Ge, substitutional Ta, q = -1, 2 unpaired spins
functional: DFT-HSE06
remark: from a small supercell, whose images affect the defect strongly
Ta-Ge bond length (4 nearest Ge atoms): 2.52 angstrom
force constant k of the Ta–Ge stretch (4 nearest Ge atoms): 10.1 eV/Å²